Calculated properties

formula; space group; case; method; remark; result
C; Fd-3m; O on C's site next to a vacancy of C, in its lowest form at each charge; HSE06; it may have changed its form; ΔEf at -2% biaxial strain in the (001) plane, lowest-energy defect orientation, q = +1, EF = E_VBM 4 meV
an extra Ta atom in amorphous InGaZnO4; -; charge +5, Fermi level at mid-gap, mean over cells' lowest sites; HSE06 on r2SCAN geometries; "not checked against measurements; a learned potential made the glass"; solution energy relative to a free Ta atom -17.37 eV
TiSi2O6 in the amorphous state; -; one Ne atom, at one cell's lowest site, centred 2.75 Å from the nearest atom of the undisturbed glass, closest contact Ne to O 2.86 Å; r2SCAN on r2SCAN+rVV10 geometries; "not checked against measurements; a learned potential made the glass; bonds of the glass change; counted from a lower form of the glass"; E_sol (vs. free gas, < 0 if bound) -0.04 eV
Al(C2H5)Cl/D0_23-ZrAl3(110) (Al-terminated); -; -; rev-vdW-DF2; -; "sum of net atomic Bader charges over the adsorbate -0.57 e; work function shift on adsorption at 1 adsorbate per 1.47 nm² 0.07 eV; maximum harmonic vibrational wavenumber of the adsorbate 2982 cm⁻¹"